Calculated properties

| Formula | Functional | Remark | Result |
|---|---|---|---|
| Pnma GeS(001) on P63/mmc InSe(0001) | r2SCAN+rVV10 | - | work of separation 0.192 J/m²; shortest distance across 3.34 Å; interface dipole 0.0551 eV |
| rhombohedral CaGa2As2(11-20) on an orthorhombic CsS(011) substrate, fit 2 | r2SCAN+rVV10 | - | work of separation 0.488 J/m²; shortest distance across 2.40 Å; interface dipole 2.36 eV |
| rhombohedral Ga2O3(01-12) on an orthorhombic LaGaO3(110) substrate | r2SCAN+rVV10 | - | work of separation 1.84 J/m²; shortest distance across 1.89 Å; interface dipole 0.872 eV |
| orthorhombic Na2PtO2(001) on a monoclinic Ga2O3(100) substrate | r2SCAN+rVV10 | - | work of separation 1.10 J/m²; shortest distance across 1.99 Å; interface dipole -1.90 eV |
| I41/amd NbBO4(110) on P42/mnm TiO2(101) | r2SCAN+rVV10 | - | work of separation 2.09 J/m²; shortest distance across 1.85 Å; interface dipole 1.22 eV |
| Fm-3m Au(111) on P63/mmc MoS2(0001) | r2SCAN+rVV10 | this method failed a lab check: work of separation | work of separation 0.611 J/m² |
| tetragonal SnF4(001) on a tetragonal BaTiO3(100) substrate | r2SCAN+rVV10 | - | work of separation 0.587 J/m²; shortest distance across 2.19 Å; interface dipole 0.755 eV |
| Fddd Ag2SO4(111) on Fm-3m MgO(100) | r2SCAN+rVV10 | - | work of separation 0.713 J/m²; shortest distance across 2.13 Å; interface dipole 0.373 eV |
| tetragonal GeO2(100) on a tetragonal CdSnP2(110) substrate | r2SCAN+rVV10 | - | work of separation 0.741 J/m²; shortest distance across 2.12 Å; interface dipole 1.31 eV |
| monoclinic NbSb2(10-1) on a cubic LiTl(100) substrate, fit 4 | r2SCAN+rVV10 | - | work of separation 1.26 J/m²; shortest distance across 2.55 Å; contact potential 2.03 eV |
| tetragonal Ba2OTe(001) on a cubic CaO(100) substrate | r2SCAN+rVV10 | - | work of separation 0.388 J/m²; shortest distance across 2.93 Å; interface dipole 0.175 eV |
| P4/nbm BaAl2Te4(100) on I-42d CuInSe2(101) | r2SCAN+rVV10 | - | work of separation 0.237 J/m²; shortest distance across 2.95 Å; interface dipole -0.547 eV |
| cubic Al(110) on a tetragonal AgInTe2(110) substrate | r2SCAN+rVV10 | this method failed a lab check: work of separation | work of separation 0.851 J/m² |
| cubic Cu(111) on a tetragonal AgInTe2(001) substrate, fit 3 | r2SCAN+rVV10 | this method failed a lab check: work of separation | work of separation 1.55 J/m² |
| orthorhombic Ag3Sn(001) on a hexagonal WC(11-20) substrate | r2SCAN+rVV10 | - | work of separation 2.35 J/m²; shortest distance across 2.37 Å; contact potential -0.323 eV |
| Cu(001) bonded to YTaO4(−111) | r2SCAN+rVV10 | this method failed a lab check: a work of adhesion's change between two substrates | work of separation 0.920 J/m²; work of adhesion (at most twice the metal's surface energy) 0.925 J/m²; contact angle 123 degrees |